surface obtained by adding 13.5 F atoms per nm² to pristine Si(100) with tilted dimers in p(2×2) order, one impact of a neutral 50 eV Ar atom, 0° incidence, aimed 0.1 Å from the midpoint of the widest opening between the uppermost atoms, line of flight 1.44 Å from a F atom lying 0.5 Å beneath the top and 0.89 Å from a Si atom lying 3.5 Å beneath the top, T_slab = 0 K, depths below the topmost host atom (negative above); r²SCAN molecular dynamics (remark: one trajectory, not a mean); kinetic energy of the slab (at 26.8 fs) 4.01 eV; kinetic energy of the slab (at 31.4 fs) 4.69 eV; kinetic energy of the slab (at 39 fs) 14.34 eV; kinetic energy of the slab (at 95.3 fs) 8.57 eV; kinetic energy of the slab (at 221.3 fs) 5.02 eV; kinetic energy of the slab (at 347.3 fs) 3.52 eV
α-quartz SiO2(0001) with 9.7 geminal silanols per nm², after 9.7 exchanges per nm² of OH for F, one impact of a neutral 25 eV Ar atom, incident along the normal, aimed at a point 0.1 Å from the highest Si atom, on a line that passes 0.91 Å from F 1.3 Å above the top and 0.10 Å from Si at the top, slab at 0 K, depths below the host's highest atom, negative above it; r²SCAN molecular dynamics (remark: the total energy wasn't well conserved; one trajectory, not a mean); kinetic energy of the slab (at 63.9 fs) 8.55 eV; kinetic energy of the slab (at 127.5 fs) 9.89 eV; kinetic energy of the slab (at 210.1 fs) 8.34 eV; kinetic energy of the slab (at 251.5 fs) 8.52 eV; kinetic energy of the slab (at 334.7 fs) 6.31 eV; kinetic energy of the slab (at 376.5 fs) 5.91 eV